At the r²SCAN level, the (1 0 0) face of strontium gallate [#14] shows an E_vac − E_VBM of 5.4 eV.

According to r²SCAN, MnNiAl [#194] (remark: the magnetic order is undecided) has a maximum local moment m_max of 3.68 Bohr magnetons, a magnetization of 1.18 T, an abs((N_↑ − N_↓)/(N_↑ + N_↓)) at EF of 4 % and an energy advantage of parallel spin alignment over the best alternative arrangement of 1 meV per magnetic atom.

According to r2SCAN+U, with HSE06's ε∞, spinel cobalt chromite [#227] has a wavenumber of the highest vibrational mode at the Brillouin zone center with TO–LO splitting of 712 1/cm and a negative-permittivity bandwidth in the 770–1250 cm⁻¹ range of 0 1/cm.

According to r2SCAN+rVV10, BaCdSbH [#129] has a computed smallest direct gap of 0.10 eV.

At the Boltzmann equation in PBEsol level, Ba₂B₄Se₁₃ [#14] (temperature: 300) shows a lattice thermal conductivity anisotropy κ_max/κ_min at 300 K (PBEsol, BTE) of 1.87, a mean frequency-normalised phonon broadening at 300 K from Boltzmann transport with the PBEsol functional of 2.41 % and a fraction of lattice thermal conductivity due to wave-like tunneling at 300 K from the Boltzmann transport equation with PBEsol of 36.36 %.

At the r²SCAN level, CuHgTeI [#33] shows a shear modulus μ of 11 GPa and an E-modulus of 29 GPa.

At the r²SCAN level, Sc2TeO6 [P212121] shows a magnetization M of 0.0 μ_B/atom.

At the HSE06 level, double perovskite NaLaMgWO₆ [#12] shows a formation energy of -2.7 eV/atom.